DFT results

Mg5Ga2 (space group C2/c), Cd substituting for Ga, 1 in 8 by PBEsol+D3(BJ) (remark: doubtful: it includes the strain energy of another functional's geometry) => energy of substitution 0.35 eV